1. RbNa2Sc3S6 in No. 8: GGA-PBEsol (remark: doubtful) m_e* 0.82 m_e
2. NaLa2FeO6 in No. 148: r²SCAN m_e* 1.78 m_e
3. YBiO4 in No. 13: GGA-PBEsol m_e* 0.34 m_e
4. H4PbNCl3 in No. 146: r²SCAN m_e* 0.54 m_e